Compound	Symmetry	Theory	Remark	Index of refraction (n)	Δn	experiment
zinc-blende GaP	F-43m	HSE06+D3	of the electrons alone, at long wavelengths	2.96	0.000	refractive index 3.2 (optical region)